Formula	Case	Functional	Remark	Result
an adlayer of CH3 on Ru(0001)	1.02 nm² cell	RPBE//rev-vdW-DF2	at best metastable in rev-vdW-DF2; a forced packing, past saturation	E_ads per adsorbate at 12.8 nm⁻² (average, negative = bound) -0.56 eV
an adlayer of C6H6 on Mo/N-terminated β-Mo2N(001)	1.08 nm² cell	rev-vdW-DF2	not checked against measurements; at best metastable in rev-vdW-DF2; a forced packing, past saturation	E_ads per adsorbate at 3.7 nm⁻² (average, negative = bound) -0.68 eV
PF3 adlayer on Si-terminated RhSi(011), MnP structure type, axes chosen so that b < a < c	1.58 nm² cell	optB88-vdW//rev-vdW-DF2	not checked against measurements	E_ads per adsorbate at 0.6 nm⁻² (average, negative = bound) -1.17 eV; E_ads per adsorbate at 1.3 nm⁻² (average, negative = bound) -1.18 eV; E_ads per adsorbate at 1.9 nm⁻² (average, negative = bound) -1.19 eV; E_ads per adsorbate at 2.5 nm⁻² (average, negative = bound) -1.20 eV; E_ads per adsorbate at 3.2 nm⁻² (average, negative = bound) -1.14 eV; E_ads per adsorbate at 3.8 nm⁻² (average, negative = bound) -1.10 eV
adsorbed NH3 on the (211) surface of iridium	1.09 nm² cell	optB88-vdW//rev-vdW-DF2	-	E_ads per adsorbate at 0.9 nm⁻² (average, negative = bound) -1.43 eV; E_ads per adsorbate at 3.7 nm⁻² (average, negative = bound) -1.14 eV; E_ads per adsorbate at 5.5 nm⁻² (average, negative = bound) -0.96 eV; E_ads per adsorbate at 7.3 nm⁻² (average, negative = bound) -0.77 eV
C6H6 adlayer on the Si-terminated C54 TiSi2(111) surface	1.82 nm² cell	rev-vdW-DF2	not checked against measurements	E_ads per adsorbate at 0.6 nm⁻² (average, negative = bound) -0.48 eV; E_ads per adsorbate at 1.1 nm⁻² (average, negative = bound) -0.48 eV; E_ads per adsorbate at 1.7 nm⁻² (average, negative = bound) -0.48 eV; E_ads per adsorbate at 2.2 nm⁻² (average, negative = bound) -0.50 eV; E_ads per adsorbate at 3.3 nm⁻² (average, negative = bound) -0.28 eV
PF3 adlayer on the Si-terminated NiSi2(111) surface	1.15 nm² cell	RPBE//rev-vdW-DF2	not checked against measurements; at best metastable in rev-vdW-DF2	E_ads per adsorbate at 0.9 nm⁻² (average, negative = bound) 0.41 eV
C6H6 adlayer on the Al-terminated Al3Ti(110) surface	1.87 nm² cell	rev-vdW-DF2	not checked against measurements; at best metastable in rev-vdW-DF2; a forced packing, past saturation	E_ads per adsorbate at 4.3 nm⁻² (average, negative = bound) 1.01 eV
CO adlayer on the Si-terminated WSi2(112) surface (tetragonal phase)	1.24 nm² cell	r2SCAN+rVV10//rev-vdW-DF2	not checked against measurements; at best metastable in rev-vdW-DF2; lies above a mixture of thinner and denser layers in rev-vdW-DF2	E_ads per adsorbate at 3.2 nm⁻² (average, negative = bound) -0.71 eV
CH3 adlayer on the Si-terminated MoSi2(112) surface (tetragonal phase)	1.24 nm² cell	rev-vdW-DF2	not checked against measurements; the surface itself rearranges; may be far too high, as forms that rebuild the surface were set aside	E_ads per adsorbate at 11.3 nm⁻² (average, negative = bound) -1.83 eV; E_ads per adsorbate at 12.1 nm⁻² (average, negative = bound) -1.65 eV
NO adlayer on the Al-terminated Al3Ta(110) surface	1.4 nm² cell	rev-vdW-DF2	not checked against measurements; the surface itself rearranges; at best metastable in rev-vdW-DF2; lies above a mixture of thinner and denser layers in rev-vdW-DF2	E_ads per adsorbate at 4.3 nm⁻² (average, negative = bound) -2.42 eV
an adlayer of AlF on W(110)	1.14 nm² cell	optB88-vdW//rev-vdW-DF2	not checked against measurements; lies above a mixture of thinner and denser layers in rev-vdW-DF2	E_ads per adsorbate at 3.5 nm⁻² (average, negative = bound) -2.90 eV; E_ads per adsorbate at 5.3 nm⁻² (average, negative = bound) -2.87 eV
adsorbed AlF on the (110) surface of molybdenum	1.12 nm² cell	optB88-vdW//rev-vdW-DF2	not checked against measurements; lies above a mixture of thinner and denser layers in rev-vdW-DF2	E_ads per adsorbate at 3.6 nm⁻² (average, negative = bound) -2.80 eV; E_ads per adsorbate at 5.3 nm⁻² (average, negative = bound) -2.79 eV; E_ads per adsorbate at 8.9 nm⁻² (average, negative = bound) -2.86 eV; E_ads per adsorbate at 11.6 nm⁻² (average, negative = bound) -2.76 eV; E_ads per adsorbate at 12.5 nm⁻² (average, negative = bound) -2.71 eV
an adlayer of CH3 on Cu(111)	0.9 nm² cell	r2SCAN+rVV10//rev-vdW-DF2	-	E_ads per adsorbate at 8.9 nm⁻² (average, negative = bound) -1.51 eV; E_ads per adsorbate at 10.0 nm⁻² (average, negative = bound) -1.43 eV
CO adlayer/TiSi(210) (Si-terminated, b < c < a)	0.97 nm² cell	RPBE//rev-vdW-DF2	not checked against measurements; a forced packing, past saturation	E_ads per adsorbate at 14.4 nm⁻² (average, negative = bound) -0.13 eV
Si-terminated ZrSi2(021) surface with an adsorbed NO layer (lattice constants c < a < b)	0.92 nm² cell	rev-vdW-DF2	not checked against measurements; the surface itself rearranges; at best metastable in rev-vdW-DF2	E_ads per adsorbate at 2.2 nm⁻² (average, negative = bound) -2.83 eV; E_ads per adsorbate at 7.6 nm⁻² (average, negative = bound) -2.54 eV; E_ads per adsorbate at 10.9 nm⁻² (average, negative = bound) -2.32 eV
CH3 adlayer on the Al-terminated RuAl(100) surface	1.07 nm² cell	rev-vdW-DF2	not checked against measurements; at best metastable in rev-vdW-DF2; a forced packing, past saturation	E_ads per adsorbate at 13.0 nm⁻² (average, negative = bound) -1.10 eV